DFT results

Calculations on a (331) slab of cubic cadmium pyrotantalate (Cd<sub>2</sub>Ta<sub>2</sub>O<sub>7</sub>) in No. 227 with r²SCAN yield a specific surface energy of 1.43 J/m².

Calculations on the (100) surface of CdZn2Te3 in Imm2 with r2SCAN+rVV10 yield a specific surface energy of 0.41 J/m².

With r²SCAN, we obtain for a (101) slab of tetragonal Hf3 Si1 in No. 86 a specific surface energy of 2.09 J/m².

Calculations on the (001) surface of UCCl in C2/m with r2SCAN+rVV10 yield a specific surface energy of 0.13 J/m².

Calculations on a (10-12) slab of hexagonal N3 Sc4 Sn1 in No. 194 with r²SCAN yield a specific surface energy of 1.65 J/m².

With r²SCAN, we obtain for a (10-11) slab of rhombohedral Ag1 Mo6 Se8 in No. 148 a specific surface energy of 0.33 J/m².

With r²SCAN, we obtain for a (310) slab of tetragonal Ge2 In1 Pr2 in No. 127 a specific surface energy of 0.89 J/m².

With r2SCAN+rVV10, we obtain for a (01-12) slab of delafossite copper(I) gallium oxide in No. 166 a specific surface energy of 1.07 J/m².

Calculations on a (021) slab of monoclinic Ga7 Gd24 In1 O48 in No. 8 with r²SCAN yield a specific surface energy of 1.05 J/m².

Calculations on a (301) slab of tetragonal Be2 Pb1 Zr2 in No. 127 with r²SCAN yield a specific surface energy of 1.72 J/m².

Calculations on a (10-11) slab of Ti<sub>2</sub>CS MAX phase with r2SCAN+rVV10 yield a specific surface energy of 2.35 J/m².

With r²SCAN, we obtain for a (010) slab of olivine-type NaHoGeO<sub>4</sub> (remark: may be polar) a specific surface energy of 1.34 J/m².

With r²SCAN, we obtain for a (11-20) slab of trigonal Cu1 Li1 Pd1 in No. 156 a specific surface energy of 1.21 J/m².

Calculations on the (001) surface of Y3Co2Ga9 in Immm with r²SCAN yield a specific surface energy of 1.15 J/m².

With r²SCAN, we obtain for a (001) slab of orthorhombic Ge4 Hf3 Ni4 in No. 71 (spin-paired calculation) a specific surface energy of 1.86 J/m².

With r2SCAN+rVV10, we obtain for the (010) surface of Zn2InBi5 in Cm a specific surface energy of 0.41 J/m².

Calculations on a (010) slab of orthorhombic Cl5 Er1 Tl2 in No. 62 with r2SCAN+rVV10 yield a specific surface energy of 0.32 J/m².

With r²SCAN, we obtain for a (110) slab of tetragonal Cu3 Ge1 Se4 in No. 121 a specific surface energy of 0.49 J/m².

Calculations on a (211) slab of cubic Co7 Fe1 in No. 229 with r²SCAN yield a specific surface energy of 2.74 J/m².

Calculations on a (-111) slab of triclinic Be8 Cd15 O24 Zr1 in No. 1 with r²SCAN yield a specific surface energy of 0.85 J/m².

With r2SCAN+rVV10, we obtain for a (101) slab of tetragonal ordered Sn<sub>0.5</sub>Ge<sub>0.5</sub>O<sub>2</sub> in No. 113 a specific surface energy of 1.42 J/m².

With r²SCAN, we obtain for a (100) slab of tetragonal Co4 Ga1 Mn3 in No. 139 a specific surface energy of 2.22 J/m².

With r²SCAN, we obtain for the (22-41) surface of V3AsTe3 in P63/m (remark: may be polar) a specific surface energy of 0.65 J/m².

With r²SCAN, we obtain for a (100) slab of cubic Cl3 La3 Si1 in No. 214 a specific surface energy of 0.51 J/m².

Calculations on a (01-18) slab of rhombohedral As1 Sb1 Se2 Te1 in No. 160 with r2SCAN+rVV10 yield a specific surface energy of 0.33 J/m².

With r²SCAN, we obtain for the (21-31) surface of BaAu4Zn6 in P-6m2 a specific surface energy of 0.87 J/m².

Calculations on a (20-21) slab of hexagonal Ir1 Zn1 in No. 187 with r²SCAN yield a specific surface energy of 1.96 J/m².

Calculations on the (010) surface of Sc5As4Te in Immm with r2SCAN+rVV10 yield a specific surface energy of 0.76 J/m².

With r²SCAN, we obtain for a (101) slab of tetragonal Ag16 Al1 B15 Se32 in No. 82 (remark: perhaps lowered by a distortion) a specific surface energy of 0.28 J/m².

With r²SCAN, we obtain for the (11-1) surface of Ba8Ga8O19 in C2/m (remark: perhaps lowered by a distortion) a specific surface energy of 0.76 J/m².

Calculations on a (102) slab of monoclinic Al4 Ta11 in No. 10 with r²SCAN yield a specific surface energy of 2.65 J/m².

Calculations on a (120) slab of orthorhombic Cu2 Ge1 Te4 Tl2 in No. 42 with r²SCAN yield a specific surface energy of 0.23 J/m².